[vdW-DF2] Ta(NtBu)(NEt2)3 adsorbed on Ru(0001), with a full layer of H in fcc hollows, intact molecule, surface coverage 0.63 nm^-2 (remark: not checked against measurements; at best metastable, as a reacted form is lower in r2SCAN+rVV10): adsorption energy, negative when adsorption is favourable = -0.97 eV
[rev-vdW-DF2//r²SCAN+rVV10] HBr adsorbed on dried amorphous SiO2, with strained, exposed Si and 1.4 free OH per nm², coverage 0.69 per nm², intact (remark: the same calculation in r2SCAN+rVV10 missed its lab check; one small patch, and a learned potential made the glass; the surface is metastable, as it has a lower form): adsorption energy, negative when adsorption is favourable = -0.40 eV